DFT results

We ran DFT (LDA) on a neutral Se interstitial in Cu3AsSe4 in Pmn21 (32-atom cell) and found that its near-Fermi-level density of states (DOS, window half-width ≈ 0.4 eV) is 0.422 states/eV per atom.

When a neutral Si-site vacancy (site 1 of 6) in SnSi$_{3}$C in R3m (40 atoms per supercell, pure elements as reference) is calculated with hybrid DFT (HSE06) (remark: doubtful: it includes the strain energy of another functional's geometry), the formation enthalpy is 2.07 eV.

We ran DFT (r2SCAN) on Ta$_{5}$Pd(110) in P4/mmm (d$_{slab}$ = 9.3 Å) and found that its near-Fermi-level density of states (DOS, window half-width ≈ 0.2 eV) is 0.989 states/eV per atom.

When CuIrS$_{2}$(100) in C2/m (d$_{slab}$ = 11.7 Å) is calculated with hybrid DFT (HSE06), the theoretical band gap is 1.32 eV.